AlGa2NAs2 (space group P3m1) / SG4 / density of states within about 0.2 eV of the Fermi level: 0.100 states/eV per atom
NiCuCoAl (space group Pmmm) / MS-PBEl / density of states within about 0.2 eV of the Fermi level: 0.547 states/eV per atom / mean Fermi velocity: 3.097 10⁵ m/s / spin polarisation near the Fermi level: -56.06 % / largest spin moment on one atom: 1.186 μB
ordered Sn0.125Si0.375Ge0.5 (space group P3m1) / r²SCAN / density of states within about 0.2 eV of the Fermi level: 0.071 states/eV per atom
AlCuAu2 (space group P4/mmm), keeping the Pt2CuAl lattice / HSEsol / density of states within about 0.2 eV of the Fermi level: 0.222 states/eV per atom / mean Fermi velocity: 13.10 10⁵ m/s
In2La3 (space group I4/mmm) / AM05 / density of states within about 0.2 eV of the Fermi level: 1.232 states/eV per atom
ordered BaZn2Al0.5Ga0.5Ge (space group Amm2), keeping the Ba2Zn4AlGaSn2 lattice / HSE06 / density of states within about 0.2 eV of the Fermi level: 0.294 states/eV per atom
half-Heusler CuMgSb / LDA (VWN) / density of states within about 0.2 eV of the Fermi level: 0.151 states/eV per atom
InY2Ge (space group Amm2), keeping the La2InGe lattice / r²SCAN / density of states within about 0.2 eV of the Fermi level: 0.675 states/eV per atom / mean Fermi velocity: 3.747 10⁵ m/s / Drude plasma energy (mean over directions): 3.148 eV / resistivity times mean free path, ρλ (mean over directions): 20.78 10⁻¹⁶ Ω m²